Computed values

ML HfOBr2 (structure type: NbOI2), paraelectric phase, on the ferroelectric lattice by r2SCAN+rVV10 (remark: not checked against measurements; it has no polar well) -> energy relative to the polar form 0.0 meV per 8-atom cell
TaOClBr monolayer adopting the NbOI2 structure, bridging Cl and Br alternating, metals dimerized across Cl, zero-polarization structure, full cell relaxation by PBEsol (remark: not checked against measurements; it has no polar well) -> energy relative to the polar form 0.0 meV per 8-atom cell
an NbOI2-type monolayer of TaOBrI (Br above, I below), in a form with no polar shift, on its own relaxed lattice by PBEsol (remark: not checked against measurements; it has no polar well) -> energy relative to the polar form 0.0 meV per 8-atom cell
an NbOI2-type monolayer of NbOClBr (Cl and Br on alternate bridges, with the metals paired across Cl), in a form with the metals paired across the other halogen, from a polar start, on its own relaxed lattice by r2SCAN+rVV10 (remark: not checked against measurements) -> energy relative to the polar form 12.61 meV per 8-atom cell